First-principles data

| formula | system | theory | remark | quadrupole coupling C_Q of ⁶⁷Zn [MHz] |
|---|---|---|---|---|
| amorphous InGaZnO4 of low density (4.75 g/cm³) | Zn atom (bonded to 4 O; 3.71 Å from the defect) at an O vacancy holding one H (charge +1; as H on metal; the missing O was bonded to 2 Ga and 1 Zn; nearest metals Zn at 2.0 Å, Ga at 2.5 Å, Ga at 3.3 Å, In at 3.6 Å and In at 3.7 Å) | LAK on r2SCAN geometries | such values missed their lab check; a learned potential made the glass; includes a lasting rearrangement of the glass; the sign means little, as η is near 1 | -28.3 |